DFT results

compound; space group; system; method; remark; result
the reaction SiCl4* → SiCl3* + Cl* on W(110); -; -; optB88-vdW//rev-vdW-DF2; not checked against measurements; ΔE_r (each adsorbed species calculated separately) -2.59 eV
gaseous AlH(nBu); -; name: butylhydridoaluminium; ωB97M-V//ωB97X-D3(BJ); -; "Al(3p) character of the hole left by vertical ionisation 50 %; Al(3s) character of the hole left by vertical ionisation 23 %; C(2p) character of the hole left by vertical ionisation 10 %; H(1s) character of the hole left by vertical ionisation 9 %; ionized-orbital character not attributable to occupied free-atom shells (vertical ionization) 6 %; r.m.s. radius of the orbital that loses an electron on vertical ionisation 1.9 Å"
amorphous mixed oxide of indium, gallium and zinc in the atomic proportions 1:3:2; -; O atom (bonded to 2 Ga and 1 Zn at 1.82 to 2.02 Å), defect-free quenched configuration #2; LAK on r2SCAN geometries; "such values missed their lab check; a learned potential made the glass"; oxygen-17 quadrupolar coupling C_Q 4.39 MHz
Sn-substituted Pca2₁ HfO2, 18.8% of cation sites; -; zero stress, single Hf26Sn6O64 SQS cell, homogeneous polarization switching with polar and spacer layers interchanged; r²SCAN; "the same calculation in r2SCAN+rVV10 missed its lab check; real films switch at far lower fields"; "forward intrinsic coercive field (maximum-slope estimate from the switching path) 18.2 MV/cm; E_c,int from the path's maximum slope, backward direction 19.8 MV/cm"
fluorite-type LaH2; Fm-3m; -; r2SCAN + Boltzmann transport with electron-phonon scattering; this method missed its lab check; "resistivity due to electron-phonon scattering at 295 K 21.0 micro-ohm cm; electron mean free path λ at 295 K, from the ρλ product and the phonon-limited resistivity 8.27 nm"
[Cu(C4H5NO4)(H2O)]⁻(aq); -; "T-shaped, singlet, ligand bound by 1 amine N and 1 carboxyl O; ligand, in any protonation state: L-aspartate"; B3LYP-D4/C-PCM with no outer waters; -; "O–H bond length of the H with the most positive partial charge 0.971 Å; vibrational zero-point energy 327.2 kJ mol⁻¹; co-ordination number of the copper centre 3"
gas-phase reaction Sc(NEtMe)3 → Sc(NHMe)(NEtMe)2 + C2H4; -; -; ωB97M-V//PBE0-D3(BJ); not checked against measurements; "enthalpy of reaction at 298 K 81.1 kJ mol⁻¹; reaction Gibbs free energy at 298 K and 1 bar 29 kJ mol⁻¹; reaction Gibbs free energy at 500 K and 1 bar -8 kJ mol⁻¹; reaction Gibbs free energy at 700 K and 1 bar -44 kJ mol⁻¹"
amorphous InGaZnO4 of low density (4.75 g/cm³); -; "In atom (bonded to 4 O; 2.66 Å from the defect) at an O vacancy holding two H (charge +2; as one H on metal and a hydroxyl; the missing O was bonded to 1 In and 3 Zn; nearest metals Zn at 1.9 Å, In at 1.9 Å, Zn at 2.0 Å, Zn at 3.1 Å and Zn at 3.2 Å)"; r²SCAN; "such values missed their lab check, which had only other elements; a learned potential made the glass"; "nuclear quadrupole interaction constant C_Q(¹¹⁵In) -230 MHz; asymmetry parameter η of the electric field gradient tensor 0.72"